Simulation summary

MnFe3NiAl3 [R-3m] by r2SCAN meta-GGA -> magnetic moment 0.71 μB/atom
NiSiY<sub>2</sub> [Amm2, no. 38] by r2SCAN meta-GGA -> magnetic moment 0.00 μB/atom
Co<sub>3</sub>SiTi<sub>2</sub> [P6<sub>3</sub>/mmc, no. 194] by DFT (PBEsol) -> magnetic moment 0.00 μB/atom
PbGd8O13 [R-3m] by r2SCAN meta-GGA -> magnetic moment 0.00 μB/atom
ordered In<sub>0.25</sub>Ga<sub>0.25</sub>Al<sub>0.5</sub>Sb [I-42m, no. 121] by r2SCAN meta-GGA -> magnetic moment 0.00 μB/atom
K3GaSiO5 [Pna21] by r2SCAN meta-GGA -> magnetic moment 0.00 μB/atom
C<sub>3</sub>Ru<sub>2</sub>Zr<sub>2</sub> [C2/m, no. 12] by PBE0 -> magnetic moment 0.00 μB/atom
Ag3NbSe4 [P-43m] by r2SCAN+rVV10 -> magnetic moment 0.00 μB/atom
Ba7Ru8O32 [P-4] by r2SCAN meta-GGA (remark: the magnetic order is undecided) -> magnetic moment 0.30 μB/atom
Ba<sub>4</sub>HfO<sub>12</sub>ScTa<sub>2</sub> [R-3m, no. 166] by r2SCAN meta-GGA -> magnetic moment 0.00 μB/atom
N<sub>7</sub>Ni<sub>24</sub>Zn<sub>8</sub> [Pm-3m, no. 221] by r2SCAN meta-GGA (remark: the magnetic order is undecided) -> magnetic moment 0.11 μB/atom
Ac<sub>11</sub>RaSb<sub>4</sub>Te<sub>8</sub> [Pmmm, no. 47] by r2SCAN+rVV10 -> magnetic moment 0.00 μB/atom
S<sub>3</sub>Sb<sub>2</sub> [P-3m1, no. 164] by HSE06+D3 -> magnetic moment 0.00 μB/atom
CuGdO<sub>3</sub> [R-3c, no. 167] by r2SCAN+U -> magnetic moment 0.00 μB/atom
Nb<sub>2</sub>S<sub>6</sub>Sn [P-3m1, no. 164] by r2SCAN+rVV10 (remark: the magnetic order is undecided) -> magnetic moment 0.18 μB/atom
LuTa3ReOs3 [R-3m] by r2SCAN meta-GGA -> magnetic moment 0.00 μB/atom